{"compound": "CaAuAl4Ge2", "space_group": "R-3m", "method": "MS0", "density of states within about 0.4 eV of the Fermi level [states/eV per atom]": 0.180}
{"compound": "V10Ge7", "space_group": "P-31m", "system": "neutral interstitial Ge (Ge_{i}), 34-atom supercell", "method": "LDA", "density of states within about 0.4 eV of the Fermi level [states/eV per atom]": 0.850}
{"compound": "Ti3TaC", "space_group": "C2/m", "system": "N substituting for C, 1 in 6", "method": "vdW-DF2", "density of states within about 0.4 eV of the Fermi level [states/eV per atom]": 1.009}
{"compound": "elpasolite Rb2NaTiF6", "method": "r2SCAN", "remark": "doubtful: the cell's symmetry or starting geometry may have kept it from a lower structure", "density of states within about 0.4 eV of the Fermi level [states/eV per atom]": 0.420}
{"compound": "CaCu4In8", "space_group": "C2/m", "method": "SOGGA", "density of states within about 0.4 eV of the Fermi level [states/eV per atom]": 0.340}
{"compound": "Zr2MoCu", "space_group": "Fm-3m", "system": "substitutional vanadium on the Mo site, substitution level 1/8", "method": "HSE06", "density of states within about 0.4 eV of the Fermi level [states/eV per atom]": 0.589, "spin polarisation near the Fermi level [%]": -2.07, "largest spin moment on one atom [μB]": 2.708}
{"compound": "MoAl4", "space_group": "Cm", "method": "r2SCAN+SOC", "density of states within about 0.4 eV of the Fermi level [states/eV per atom]": 0.337}
{"compound": "CaCu5-type LaNi5", "system": "substitutional Zn on the Ni site (Zn_{Ni}) (6-fold site), doped with 3.33% zinc", "method": "PBEsol", "remark": "doubtful: the average over energy may be far from the value at the Fermi level itself, and can even change the other way", "density of states within about 0.4 eV of the Fermi level [states/eV per atom]": 1.146}
{"compound": "CaZnGa3", "space_group": "I-4m2", "system": "neutral Ga vacancy (5-fold site), 25-atom cell", "method": "r2SCAN", "density of states within about 0.4 eV of the Fermi level [states/eV per atom]": 0.295}
{"compound": "Mg9In2Al", "space_group": "P4/mmm", "system": "substitutional Cd on the Mg site (Cd_{Mg}) (site 1 of 4), substitution level 1/36", "method": "r2SCAN+SOC", "density of states within about 0.4 eV of the Fermi level [states/eV per atom]": 0.372}
{"compound": "Cu3Ga", "space_group": "Pmmn", "method": "r2SCAN", "density of states within about 0.4 eV of the Fermi level [states/eV per atom]": 0.281}
{"compound": "Pd8InSn2", "space_group": "Immm", "system": "neutral vacant Sn site (Va_{Sn}), 33-atom supercell", "method": "PBEsol", "density of states within about 0.4 eV of the Fermi level [states/eV per atom]": 0.461}
{"compound": "Sc8SiAs3Te4", "space_group": "R-3m", "system": "neutral Si-on-Te antisite (site 2 of 2), 32-atom cell", "method": "v2-sregTM", "density of states within about 0.4 eV of the Fermi level [states/eV per atom]": 0.336}
{"compound": "L12 Ni3In", "system": "substitutional Si on the Ni site (Si_{Ni}), substitution level 1/24", "method": "r2SCAN", "density of states within about 0.4 eV of the Fermi level [states/eV per atom]": 0.799, "spin polarisation near the Fermi level [%]": -28.26, "largest spin moment on one atom [μB]": 0.408}
{"compound": "HfPt4Se10", "space_group": "P-3m1", "system": "neutral interstitial H atom (H_{i}), 45-atom supercell", "method": "mBEEF", "density of states within about 0.4 eV of the Fermi level [states/eV per atom]": 0.155}
{"compound": "Mg5Ga2", "space_group": "C2/c", "method": "r2SCAN", "density of states within about 0.4 eV of the Fermi level [states/eV per atom]": 0.304}